Crystal & Symmetry & Case & Method & Remark & Result \\
\hline
YNi7O12 & Im-3 & - & Meep, on r2SCAN & - & wire-grid polarisation extinction ratio for 193 nm light 10.9 dB; WGP transmission T (λ = 193 nm) 29 % \\
LiGaS2 & #33 & - & an independent-particle absorption spectrum (r2SCAN, shifted to HSE06's gap) & - & calculated offset of the absorption edge above E_g 0.06 eV; birefringence Δn at 589 nm 0.020; n(589 nm) 2.22 \\
K3SbO4 & P2/c & - & r2SCANh & without LO-TO splitting & top zone-centre optical mode 651 cm-1 \\
La3InSe6 & Cmc21 & - & r2SCAN+rVV10 & - & largest principal value of the r2SCAN BTE lattice thermal conductivity tensor at room temperature 2.34 W/m·K \\
InSb2Te4 & #166 & - & r2SCAN+rVV10 & - & energy width of the hyperbolic regime 0.00 eV; chroma 7; L* value 83; red–green coordinate a* 0.00; b* -7; smallest principal plasma frequency ħω_p 2.83 eV \\
(112)-oriented RuIr3 surface & #139 & - & r²SCAN & - & vacuum work function 5.40 eV \\
gamma-MoNi3 & - & start: PBEsol & G0W0@PBEsol & - & excited-electron lifetime at 2 eV from one-shot GW on top of PBEsol 4.2 fs; electron λ_inel (2 eV, G₀W₀ on PBEsol) 1.9 nm; hole lifetime at 2 eV (G0W0 on PBEsol) 3.6 fs; hole IMFP at 2 eV from PBEsol-based G0W0 0.6 nm; electron λ_inel (5 eV, G₀W₀ on PBEsol) 1.3 nm \\
TlSbP2S6 & P21 & - & r2SCAN+rVV10 & - & net spin moment 0.00 Bohr magnetons per atom \\